At the r²SCAN level, TaWPd6 (Pmm2) shows an ε_2^inter(3 eV) of 26 and an ε_2^inter(5 eV) of 8.8. At the r²SCAN level, YCu₂Se₃ (C2/m, No. 12) shows an ε_2^inter(3 eV) of 6.7 and an ε_2^inter(5 eV) of 5.6. According to r²SCAN, La₂Ni₃Rh (R3̄m, No. 166) has an ε_2^inter(0.5 eV) of 37, an ε_2^inter(0.75 eV) of 32, an ε_2^inter(1 eV) of 49, an ε_2^inter(1.25 eV) of 49, an ε_2^inter(1.5 eV) of 33 and an ε_2^inter(2 eV) of 20. At the r²SCAN level, Ti₅GeSb₃ (P6₃/mcm, No. 193) shows an ε_2^inter(3 eV) of 13 and an ε_2^inter(5 eV) of 11. According to r²SCAN, YPd₇Sb₂ (I4/mmm, No. 139) has an ε_2^inter(3 eV) of 12 and an ε_2^inter(5 eV) of 7.1. At the r²SCAN level, MgSn₃ (I4/mmm, No. 139) shows an ε_2^inter(3 eV) of 8.5 and an ε_2^inter(5 eV) of 1.5. At the r²SCAN level, YTaN2 (R-3m) shows an ε_2^inter(0.5 eV) of 28, an ε_2^inter(0.75 eV) of 22, an ε_2^inter(1 eV) of 63, an ε_2^inter(1.25 eV) of 35, an ε_2^inter(1.5 eV) of 18 and an ε_2^inter(2 eV) of 7.0. According to r2SCAN+rVV10, La₈As₃Te₄S (R3̄m, No. 166) has an ε_2^inter(3 eV) of 5.4 and an ε_2^inter(5 eV) of 8.5. According to r²SCAN, Ba₂In₃Sn₂ (C2/m, No. 12) has an ε_2^inter(3 eV) of 15 and an ε_2^inter(5 eV) of 4.5. According to r2SCAN+rVV10, PdSn₄As₂ (C2/m, No. 12) has an ε_2^inter(3 eV) of 17 and an ε_2^inter(5 eV) of 7.4. At the r²SCAN level, WMo₂Ru₅ (Fmm2, No. 42) shows an ε_2^inter(0.5 eV) of 123, an ε_2^inter(0.75 eV) of 81, an ε_2^inter(1 eV) of 63, an ε_2^inter(1.25 eV) of 56, an ε_2^inter(1.5 eV) of 42 and an ε_2^inter(2 eV) of 40. At the r²SCAN level, Cd₆RhO₈ (Fm3̄m, No. 225) shows an ε_2^inter(0.5 eV) of 1.8, an ε_2^inter(0.75 eV) of 0.45, an ε_2^inter(1 eV) of 0.24, an ε_2^inter(1.25 eV) of 1.4, an ε_2^inter(1.5 eV) of 1.5 and an ε_2^inter(2 eV) of 1.3. At the r²SCAN level, La₂Pd₂Ge (Immm, No. 71) shows an ε_2^inter(3 eV) of 10 and an ε_2^inter(5 eV) of 9.7. At the r²SCAN level, Ti6Ru5Ir (Immm) shows an ε_2^inter(0.5 eV) of 32, an ε_2^inter(0.75 eV) of 30, an ε_2^inter(1 eV) of 22, an ε_2^inter(1.25 eV) of 19, an ε_2^inter(1.5 eV) of 21 and an ε_2^inter(2 eV) of 37. According to r²SCAN, V₆IrAs (Pm3̄, No. 200) has an ε_2^inter(3 eV) of 20 and an ε_2^inter(5 eV) of 11. At the r²SCAN level, SrIr3Si7 (R-3c) shows an ε_2^inter(3 eV) of 20 and an ε_2^inter(5 eV) of 17. According to r²SCAN, Zr₄Co₃Rh (R3̄m, No. 166) has an ε_2^inter(3 eV) of 17 and an ε_2^inter(5 eV) of 13. According to r²SCAN, Ba6Ag5In (Immm) has an ε_2^inter(0.5 eV) of 83, an ε_2^inter(0.75 eV) of 25, an ε_2^inter(1 eV) of 11, an ε_2^inter(1.25 eV) of 11, an ε_2^inter(1.5 eV) of 8.7 and an ε_2^inter(2 eV) of 5.3. At the r2SCAN+rVV10 level, Ca₃Ni (Cmcm, No. 63) shows an ε_2^inter(3 eV) of 4.3 and an ε_2^inter(5 eV) of 1.8. According to r²SCAN, Pd7GaAs2Te2 (I4/mmm) has an ε_2^inter(0.5 eV) of 31, an ε_2^inter(0.75 eV) of 36, an ε_2^inter(1 eV) of 50, an ε_2^inter(1.25 eV) of 46, an ε_2^inter(1.5 eV) of 37 and an ε_2^inter(2 eV) of 23. According to r²SCAN, Lu2CoGa8 (P4/mmm) has an ε_2^inter(0.5 eV) of 41, an ε_2^inter(0.75 eV) of 34, an ε_2^inter(1 eV) of 40, an ε_2^inter(1.25 eV) of 41, an ε_2^inter(1.5 eV) of 33 and an ε_2^inter(2 eV) of 33. At the r²SCAN level, Ni₂Rh₂Zn (C2/m, No. 12) shows an ε_2^inter(3 eV) of 13 and an ε_2^inter(5 eV) of 5.5. At the r²SCAN level, CaAu₂In₂ (P2₁/m, No. 11) shows an ε_2^inter(0.5 eV) of 40, an ε_2^inter(0.75 eV) of 50, an ε_2^inter(1 eV) of 44, an ε_2^inter(1.25 eV) of 43, an ε_2^inter(1.5 eV) of 34 and an ε_2^inter(2 eV) of 23. According to r²SCAN, Y₂MgIr₂ (C2/c, No. 15) has an ε_2^inter(3 eV) of 15 and an ε_2^inter(5 eV) of 7.1. At the r²SCAN level, Sr₂Rh₅Zn₁₂ (R3̄m, No. 166) shows an ε_2^inter(3 eV) of 11 and an ε_2^inter(5 eV) of 5.4. At the r²SCAN level, CaAu₄Zn₂Sn (R3̄m, No. 166) shows an ε_2^inter(3 eV) of 6.9 and an ε_2^inter(5 eV) of 3.2. At the r²SCAN level, Pd₃Au₄Zn₄ (Immm, No. 71) shows an ε_2^inter(3 eV) of 7.2 and an ε_2^inter(5 eV) of 5.5. At the r2SCAN+rVV10 level, La4Sb2PS (P2/m) shows an ε_2^inter(3 eV) of 9.1 and an ε_2^inter(5 eV) of 7.5. At the r²SCAN level, Sr₂PdAlO₆ (I4/m, No. 87) shows an ε_2^inter(0.5 eV) of 1.8, an ε_2^inter(0.75 eV) of 1.4, an ε_2^inter(1 eV) of 1.3, an ε_2^inter(1.25 eV) of 0.91, an ε_2^inter(1.5 eV) of 0.90 and an ε_2^inter(2 eV) of 1.3. According to r²SCAN, ZrPd2Zn2 (C2/m) has an ε_2^inter(0.5 eV) of 29, an ε_2^inter(0.75 eV) of 29, an ε_2^inter(1 eV) of 30, an ε_2^inter(1.25 eV) of 34, an ε_2^inter(1.5 eV) of 28 and an ε_2^inter(2 eV) of 22. According to r²SCAN, Zr4BiSbP2 (P-6m2) has an ε_2^inter(3 eV) of 19 and an ε_2^inter(5 eV) of 8.6. According to r2SCAN+rVV10, Rb₂UPuSe₆ (Fm3̄m, No. 225) has an ε_2^inter(3 eV) of 5.6 and an ε_2^inter(5 eV) of 4.5.